Calculated properties

According to r2SCAN meta-GGA, Ca$_2$CuSn$_3$ [#25] has a Cu 3d orbital occupancy per atom of 9.8, an occupied Cu 3d band centre relative to E$_F$ of -3.29 eV, a Sn 5s orbital occupancy per atom of 1.5, an occupied Sn 5s band centre relative to E$_F$ of -7.81 eV, a Sn 5p orbital occupancy per atom of 3.4 and an occupied Sn 5p band centre relative to E$_F$ of -2.64 eV.

At the r2SCAN meta-GGA level, kyanite (Al$_2$SiO$_5$) [#2] shows an Al 3p orbital occupancy per atom of 0.7, a DOS-weighted average of E − E$_{VBM}$ over occupied Al 3p states of -4.10 eV, a Si 3p orbital occupancy per atom of 0.9, a DOS-weighted average of E − E$_{VBM}$ over occupied Si 3p states of -4.66 eV, an O 2p orbital occupancy per atom of 5.2 and a DOS-weighted average of E − E$_{VBM}$ over occupied O 2p states of -2.84 eV.

According to r2SCAN meta-GGA, Y3FeSn3 [C2/m] has a Sn 5p orbital occupancy per atom of 3.1 and an occupied Sn 5p band centre relative to E$_F$ of -2.50 eV.

According to r2SCAN meta-GGA, La$_2$Ir$_4$GaSb$_3$ [#115] has a La 5d orbital occupancy per atom of 2.2, an occupied La 5d band centre relative to E$_F$ of -2.75 eV, a La 4f orbital occupancy per atom of 0.2, an occupied La 4f band centre relative to E$_F$ of -1.97 eV, an Ir 5d orbital occupancy per atom of 8.2 and an occupied Ir 5d band centre relative to E$_F$ of -2.98 eV.